First-principles data

chalcopyrite CdGeAs2
functional: r²SCAN
volume: 25.3 Å³/atom

GeOsS (Pmn21)
functional: DD-r2SCANH with spin-orbit coupling
calculated band gap: 1.10 eV